First-principles data

Cr₁₅Ta₁₆WO₈₈ [R3m] | r²SCAN+rVV10 | ΔHf: -2.39 eV/atom
Ti5TaC3 [C2/m] | r2SCAN | magnetization M: 0.00 μB/atom
K2Ga4O7 [P-31m], neutral O vacancy, O-rich | r²SCAN+rVV10 | defect formation enthalpy ΔHf: 4.96 eV
Tb4P3S [I4/mmm] | r²SCAN+rVV10 | bulk modulus B0: 98 GPa
RbSc2Cl6 [C2/m] | r2SCAN | computed minimum direct band gap: 0.81 eV
LiHoW2O8 [C2/c], neutral W vacancy | r2SCAN (remark: 4f moments left out) | total magnetic moment difference (cell with one vacancy minus perfect cell): 0.00 Bohr magnetons
Eu3H [P63/mcm], (10-10) surface | r2SCAN | γ_surf: 0.59 J/m²
ordered ZnGe₀.₅Si₀.₅As₀.₁₂₅P₁.₈₇₅ [P1] | r²SCANh | atomic volume: 19.5 Å³/atom
antiperovskite Fe3RhN [Pm-3m] | r2SCAN | formation energy E_f of the most favorable swap defect between two different elements: 0.99 eV
BaAuIn₂ [Cmcm] | r2SCAN | density ρ: 8.16 g cm⁻³ | atomization energy per atom: 3.20 eV/atom | DOS(EF): 0.455 per eV per atom
Ba₂MoO₅ [Pnma] | r²SCAN+rVV10 | atomic volume: 15.0 Å³/atom
In₃₁WTe₁₆S₃₂ [Cm] | r²SCAN+rVV10 | computed electronic band gap: 0.74 eV
TiFe5 [Cmmm] | r2SCAN | density ρ: 7.46 g cm⁻³ | decomposition energy (negative if stable): 33 meV/atom | atomization energy per atom: 4.74 eV/atom | DOS(EF): 0.65 per eV per atom
ordered In₀.₁₂₅Ga₀.₈₇₅N [Cm] | HSE06 | computed electronic band gap: 2.69 eV
HfOs [Pm3̄m] | r2SCAN | weighted surface energy γ̄ (Wulff shape): 2.95 J/m² | fraction of the Wulff shape covered by the predominant {hkl} family: 53.6 % | flatness of the equilibrium crystal habit: 1 | elongation of the Wulff shape: 1 | sphericity Ψ of the equilibrium particle shape: 0.97 | energy of formation of a 5 nm nanocrystal: -0.384 eV/atom
NiSi [Pmmn], (110)-oriented surface, spin polarization neglected | r2SCAN | γ_surf: 0.97 J/m²
Sc₆SiS₄ [C2/m] | r2SCAN | ΔHf: -1.69 eV/atom
kagome Fe₃Sn₂, vacancy: Fe | r²SCAN, with the LDA for the positron | positron bulk lifetime τb: 170 ps
Sr₄Al₆O₁₃ [I4̄3m] | r2SCAN | bulk modulus B0: 93 GPa
PrCuSb₂ [P4/nmm], (102)-oriented surface | RPBE | H adsorption energy (RPBE): -0.02 eV
Ca₃Rh₂Bi₃ [Cmcm] | r2SCAN | ΔHf: -0.71 eV/atom
PbNi(BO₃)₂ [R3̄] | HSE06 | ΔHf: -1.80 eV/atom
K₃BiSe₃ [P2₁3] | HSE06 | computed minimum direct band gap: 2.88 eV
HfS₃ [P2₁/m] | the study of doping limits (r²SCAN+rVV10, against HSE06's band edges) | depth of the n-type pinning level below the bottom of the conduction band: -0.25 eV | VBM-referenced Fermi energy at the hole-doping limit: -0.49 eV
MgB12C2 [Imma], (100) surface | band alignment in G0W0 (on r²SCAN's bands) | G0W0 ionization potential: 6.02 eV | depth of the G0W0 quasiparticle conduction band edge below the vacuum level: 2.85 eV
Gd₂Co₇B₃ [P6/mmm], (101̄1)-oriented surface | r2SCAN | γ_surf: 2.36 J/m²
MnBe₂ [P6₃/mmc], (101̄0)-oriented surface | r2SCAN | γ_surf: 2.71 J/m²
Al2Te2S [Pmmn] | optB86b-vdW | computed electronic band gap: 1.66 eV
Pd₅InSi [P4/mmm] | r2SCAN | shear modulus μ: 59 GPa | Young's modulus: 157 GPa
Mn4Ta2O9 [P-3c1] | r²SCAN+U | density ρ: 6.84 g cm⁻³ | decomposition energy (negative if stable): -15 meV/atom; vs measured: density = 6.81 g/cm³ (hexagonal, Mn4Nb2O9 type, X-ray density)
TiCo₄Ge₃ [P4/mmm], (112)-oriented surface, slab: large | r2SCAN | O adsorption energy (r2SCAN): -1.18 eV
ScPd₁₅Cu₄ [P4/mmm] | r2SCAN | shear modulus μ: 52 GPa | Young's modulus: 141 GPa